1. amorphous InGaZnO4 (a-InGaZnO4), Zn atom (bonded to 4 O at 1.93 to 2.07 Å), defect-free, melt-quenched sample 8: r2SCAN with semicore states (remark: such values missed their lab check; a learned potential made the glass) quadrupole coupling C_Q of ⁶⁷Zn 19.8 MHz
2. a-InGaZnO (In:Ga:Zn = 1:3:6), Zn atom (bonded to 3 O; 3.17 Å from the defect) at an O vacancy holding one H (charge +1; as H on metal; the missing O was bonded to 2 Ga and 1 Zn; nearest metals Ga at 1.8 Å, Zn at 2.3 Å, Ga at 2.3 Å, Zn at 3.1 Å and Ga at 3.1 Å): LAK on r2SCAN geometries (remark: such values missed their lab check; a learned potential made the glass) quadrupole coupling C_Q of ⁶⁷Zn 54.7 MHz
3. amorphous indium zinc oxide with an atomic In:Zn ratio of 2:1, Zn atom (bonded to 4 O; 3.26 Å from the defect) at an O vacancy (charge +2; the missing O was bonded to 3 In; nearest metals In at 2.2 Å, In at 2.4 Å, In at 2.6 Å, In at 3.2 Å and Zn at 3.3 Å): LAK on r2SCAN geometries (remark: such values missed their lab check; a learned potential made the glass) quadrupole coupling C_Q of ⁶⁷Zn 10.2 MHz
4. a-InGaZnO (In:Ga:Zn = 5:1:6), Zn atom (bonded to 4 O; 3.81 Å from the defect) at an O vacancy (charge +2; the missing O was bonded to 1 In, 1 Ga and 2 Zn; nearest metals Zn at 2.0 Å, Ga at 2.1 Å, In at 2.3 Å, Zn at 2.8 Å and Zn at 3.0 Å): DFT-r2SCAN (remark: such values missed their lab check; a learned potential made the glass; the sign means little, as η is near 1) quadrupole coupling C_Q of ⁶⁷Zn -21.5 MHz, field-gradient asymmetry η 0.95
5. amorphous indium zinc oxide with an atomic In:Zn ratio of 1:3, Zn atom (bonded to 4 O; 2.47 Å from the defect) at interstitial H (charge -1; as a hydroxyl; nearest metals In at 2.4 Å, Zn at 2.5 Å, Zn at 2.6 Å, Zn at 2.8 Å and Zn at 2.9 Å): LAK on r2SCAN geometries (remark: such values missed their lab check; a learned potential made the glass; it may ionize in a larger cell; metals trap two of the electrons, and in HSE06 such forms are almost never as stable as charge +1; includes a lasting rearrangement of the glass) quadrupole coupling C_Q of ⁶⁷Zn -21.4 MHz
6. a-InGaZnO (In:Ga:Zn = 1:1:4), Zn atom (bonded to 4 O at 1.94 to 2.12 Å), defect-free, melt-quenched sample 3: HSE06 on r2SCAN geometries (remark: such values missed their lab check; a learned potential made the glass) quadrupole coupling C_Q of ⁶⁷Zn -18.6 MHz
7. amorphous indium zinc oxide with an atomic In:Zn ratio of 1:5, Zn atom (bonded to 4 O; 1.98 Å from the defect) at an O vacancy (charge +2; the missing O was bonded to 4 Zn; nearest metals Zn at 2.0 Å, Zn at 2.4 Å, Zn at 2.4 Å, Zn at 2.5 Å and Zn at 3.2 Å): HSE06 on r2SCAN geometries (remark: such values missed their lab check; a learned potential made the glass; includes a lasting rearrangement of the glass; the sign means little, as η is near 1) quadrupole coupling C_Q of ⁶⁷Zn 15.8 MHz
8. amorphous gallium zinc oxide with an atomic Ga:Zn ratio of 1:2, Zn atom (bonded to 4 O at 1.89 to 2.16 Å), defect-free, melt-quenched sample 1: HSE06 on r2SCAN geometries (remark: such values missed their lab check; a learned potential made the glass) quadrupole coupling C_Q of ⁶⁷Zn -17.0 MHz
9. a-InGaZnO (In:Ga:Zn = 1:1:2), Zn atom (bonded to 4 O; 3.12 Å from the defect) at an O vacancy holding one H (charge -1; as H on metal; the missing O was bonded to 1 In, 1 Ga and 2 Zn; nearest metals In at 1.7 Å, In at 2.1 Å, Zn at 2.2 Å, Ga at 2.7 Å and Zn at 3.2 Å): HSE06 on r2SCAN geometries (remark: such values missed their lab check; a learned potential made the glass; metals trap two of the electrons, and in HSE06 such forms are almost never as stable as charge +1; includes a lasting rearrangement of the glass) quadrupole coupling C_Q of ⁶⁷Zn -16.6 MHz
10. amorphous In-Ga-Zn oxide (In:Ga:Zn = 5:1:3), Zn atom (bonded to 4 O; to 5 O without the defect; 2.56 Å from the defect) at an O vacancy (charge 0; the missing O was bonded to 2 In and 2 Zn; nearest metals In at 1.4 Å, Zn at 1.8 Å, Zn at 2.6 Å, In at 2.6 Å and Zn at 3.1 Å): LAK on r2SCAN geometries (remark: such values missed their lab check; a learned potential made the glass) quadrupole coupling C_Q of ⁶⁷Zn 36.5 MHz